Calculations on In3Al2P2As3 (R3m) with MACE-MPA-0 (machine-learned potential) yield an elastic stiffness coefficient c44 of 23.32 GPa, a Poisson's ratio (Voigt–Reuss–Hill average) of 0.318, a Vickers hardness H_V from an empirical formula of 4.147 GPa, a speed of sound (longitudinal, polycrystalline) of 4.820 km s⁻¹, an aggregate shear-wave velocity V_S of 2.492 km s⁻¹ and a Θ_D (elastic) of 281.4 K.